Computed values

Within LDA, Mn3FeC4 (space group Pmm2) is found to have a net magnetic moment of 0.48 μB per atom.